Simulation summary

crystal & space group & system & method & result \\
\hline
AuCa$_2$Ge$_4$Ni$_3$ & P$\bar{4}$m2 & neutral Ge-on-Ni antisite (GeNi) (4-fold site), 30-atom cell, from the pure elements & r²SCAN & defect formation enthalpy ΔH$_f$ 0.17 eV \\
Ac$_3$IO$_4$ & P4/mmm & Te on the I site (TeI), 1 in 4 & HSE & computed max. energy gap near E$_F$ 3.324 eV; computed ε(lowest unoccupied) − ε(highest occupied) 0.000 eV; net magnetic moment of the simulation cell (spin only) 1 μ_B; maximum spin magnetic moment on a single atom 0.702 μ_B \\